DFT results

Task: estimate the r2SCAN, from the optical spectrum result for Ni<sub>4</sub>ScB [P6/mmm, #191].
Answer: intraband plasma energy ħω_p 3.86 eV

Q: What does DD-r2SCANH with spin-orbit coupling give for TlC<sub>2</sub>O<sub>2</sub> [C2/m, #12]?
A: The DD-r²SCANH E<sub>g</sub>(min. direct) − E<sub>g</sub>(fundamental) is 0.00 eV.

Q: What does r2SCAN meta-GGA give for Al<sub>2</sub>VO<sub>8</sub>P [C2, #5]?
A: The D<sub>calc</sub> is 2.26 g/cm³ and the cohesive energy of the solid is 5.99 eV/atom.

Task: estimate the PBEsol, harmonic result for NpLi<sub>4</sub>O<sub>5</sub> [I4/m, #87].
Answer: upper edge of the PBEsol phonon spectrum 741 1/cm, GGA-PBEsol frequency of the leading phonon instability (negative, 0 if absent) 0 1/cm and PBEsol frequency of the lowest zone-center optical mode (imaginary given as negative) 195 1/cm

Task: estimate the HSE06 hybrid DFT result for ScCsP<sub>2</sub>O<sub>7</sub> [R3m, #160].
Answer: calculated smallest direct band-gap energy E<sub>g</sub>,dir 6.29 eV

Task: estimate the derived from a calculation of effective masses (r2SCAN on HSE06+D3's structure, without spin-orbit coupling) result for SnS2 [Pc].
Answer: m<sub>h</sub>* (lightest in-plane direction, r2SCAN) 0.62 m₀ and ratio of maximum to minimum in-plane hole effective mass calculated with r2SCAN 80.7

Task: estimate the HSE06 hybrid DFT result for LaBi3S6 [P21/m].
Answer: calculated smallest direct band-gap energy E<sub>g</sub>,dir 1.91 eV and calculated electronic band gap E<sub>g</sub> with SOC included 1.44 eV

Task: estimate the r2SCAN meta-GGA result for In<sub>3</sub>LaO<sub>6</sub> [R-3, #148].
Answer: minimum eigenvalue of the hole effective-mass tensor 3.68 m₀, highest hole effective mass in any crystal direction 13.54 m₀, hole DOS mass 21.43 m₀, vertical energy spacing from the valence band edge to the next band below 0.18 eV, minimum splitting between the top two valence bands near the VBM 0.00 eV and depth of the highest opposite-spin valence state below the valence band maximum 0.00 eV

Q: What does r2SCAN meta-GGA give for Li<sub>4</sub>Si<sub>2</sub>B<sub>2</sub>O<sub>9</sub> [P1, #1]?
A: The net magnetization is 0.00 μB per atom.

Task: estimate the r2SCAN meta-GGA result for CsNaLi3Cl5 [Pm].
Answer: enthalpy of formation -2.09 eV/atom

Task: estimate the r2SCAN meta-GGA result for Co<sub>4</sub>LuCe [F-43m, #216].
Answer: enthalpy of formation -0.11 eV/atom

Q: What does Boltzmann equation in r2SCAN, with Zr's mass set to 300 give for Zr<sub>2</sub>N<sub>2</sub>Se [P6<sub>3</sub>/mmc, #194] (temperature: 300, mass of: Zr, mass: 300.0)?
A: The relative coherence contribution to the lattice thermal conductivity at 300 K (BTE, r2SCAN, one element's mass changed) is 1 %, the four-phonon contribution to the total scattering rate of heat-carrying phonons at 300 K with one element's mass modified (BTE, r2SCAN) is 3 % and the κ-weighted median phonon MFP at 300 K with mass substitution on one element (Boltzmann transport, r2SCAN meta-GGA) is 44.0 nm.

Q: What does r2SCAN meta-GGA give for Li<sub>3</sub>CN<sub>5</sub> [Cmme, #67]?
A: The cell volume per atom is 12.8 Å³ per atom.

Q: What does r2SCAN meta-GGA give for Cs<sub>2</sub>GeO<sub>3</sub> [Cmcm, #63]?
A: The high-frequency dielectric constant is 2.89, the frequency of the lowest Γ-point optical mode is 55 1/cm and the maximum phonon frequency ω<sub>max</sub> at Γ (with NAC) is 842 1/cm.

Task: estimate the HSE06 hybrid DFT result for MgCa<sub>2</sub>PN [Ima2, #46].
Answer: calculated band gap E<sub>g</sub> 2.08 eV

Task: estimate the r2SCAN meta-GGA result for elpasolite-type GaNaK<sub>2</sub>F<sub>6</sub>.
Answer: net magnetization 0.00 μB per atom